Simulation summary

Pt4Zn5Mg3O16 (P2, monoclinic)
functional: derived from HSE06, and from the study of doping limits (r2SCAN, against HSE06's band edges)
energy difference between the n-type and p-type doping limits: 1.47 eV

LiCs2Ge3As (P213, cubic)
functional: derived from HSE06, and from the study of doping limits (r2SCAN, against HSE06's band edges)
energy difference between the n-type and p-type doping limits: 0.97 eV

CdLi6Ge3Te2Se4S4 (P1, triclinic)
functional: derived from HSE06, and from the study of doping limits (r2SCAN, against HSE06's band edges)
energy difference between the n-type and p-type doping limits: 0.54 eV

Li4HgCd3S6 (P42cm)
functional: derived from HSE06, and from the study of doping limits (r2SCAN+rVV10, against HSE06's band edges)
energy difference between the n-type and p-type doping limits: 0.69 eV

Zn3Al6SiP4Se8 (I-4)
functional: derived from HSE06, and from the study of doping limits (r2SCAN, against HSE06's band edges)
energy difference between the n-type and p-type doping limits: 0.60 eV

MgSi2B12 (C2/m, monoclinic)
functional: derived from HSE06, and from the study of doping limits (r2SCAN, against HSE06's band edges)
energy difference between the n-type and p-type doping limits: 1.90 eV

InMg14LiSeS15 (P2/m, monoclinic)
functional: derived from HSE06, and from the study of doping limits (r2SCAN, against HSE06's band edges)
energy difference between the n-type and p-type doping limits: 0.64 eV

GaZnY3CaSe8 (Pmn21, orthorhombic)
functional: derived from HSE06, and from the study of doping limits (r2SCAN+rVV10, against HSE06's band edges)
energy difference between the n-type and p-type doping limits: 0.70 eV

AlSi29C29N (Cm, monoclinic)
functional: derived from HSE06, and from the study of doping limits (r2SCAN, against HSE06's band edges)
energy difference between the n-type and p-type doping limits: 2.22 eV

Cu2MgAl3PS5 (P-4m2)
functional: derived from HSE06, and from the study of doping limits (r2SCAN, against HSE06's band edges)
energy difference between the n-type and p-type doping limits: 0.56 eV

GaZn2AgO4 (I-42m, tetragonal)
functional: derived from HSE06, and from the study of doping limits (r2SCAN, against HSE06's band edges)
energy difference between the n-type and p-type doping limits: 0.59 eV

GaInS3 (Cmc21, orthorhombic)
functional: derived from HSE06, and from the study of doping limits (r2SCAN+rVV10, against HSE06's band edges)
energy difference between the n-type and p-type doping limits: 2.11 eV

Zn2GeSe4 (I-4, tetragonal)
functional: derived from HSE06, and from the study of doping limits (r2SCAN+rVV10, against HSE06's band edges)
energy difference between the n-type and p-type doping limits: 1.49 eV

HgAg2SiTeSe3 (Cm, monoclinic)
functional: derived from HSE06, and from the study of doping limits (r2SCAN+rVV10, against HSE06's band edges)
energy difference between the n-type and p-type doping limits: 0.38 eV